Calculated properties

compound  system  theory  remark  result
additional Cl atom in a-W4N  in one cell, at the highest saddle of the easiest endless path, with nearby atoms W 2.33, W 2.39, W 2.47, W 2.52, N 2.60, W 2.71, W 2.97 Å away  DFT-r2SCAN  a learned potential made the glass; no mode is imaginary here, as the unstable one also moves the host  lowest of the three Cl vibrational frequencies with host atoms fixed 165 cm^-1; ν2 of Cl (fixed host, ν1 ≤ ν2 ≤ ν3) 304 cm^-1; highest of the three normal-mode frequencies of chlorine in a rigid host 387 cm^-1
Si–Si bond scission in SiH(OH)2-SiH3 (Si cluster model) by aqueous F⁻ in the presence of NH4⁺  extra explicit H2O: 3, etchant: 1 mol/L, preassociated, mechanism: associative  r2SCAN-D4/SMD//B3LYP-D4  this method missed its lab check  Δ‡G at 25 °C (greatest increase from the reactants or any preceding local minimum) 46.8 kJ/mol; log10 of the pseudo-first-order Eyring rate constant per bond in s⁻¹ at 25 °C and 1 mol/L preassociated etchant 4.6
F-terminated Ge(100)-(2×1) (one F per dimer atom)  etch step (*Ge)2(*GeF)GeF + MeOH(g) → (*Ge)2(*GeF)Ge(OCH3) + HF(g) (MeOH replacing F), simulation cell of 1.28 nm²  HSE06-D3(BJ)//r2SCAN+rVV10 with a CCSD(T) cluster correction  not checked against measurements  ΔE_ads prior to reaction (< 0 when bound) -0.67 eV; E(separated products) − E(separated reactants) -0.11 eV; ΔE (separated reactants → adsorbed products) -0.63 eV; desorption energy E_des of the volatile product 0.52 eV
gas-phase protolysis PtH2(CH3)Cp + H2 → PtH3Cp + CH4  -  ωB97M-V on a saddle from the learned potential OrbMol-v2  not checked against measurements; DFT didn't confirm this saddle  singlet TS electronic energy with respect to the isolated reactants 347.0 kJ/mol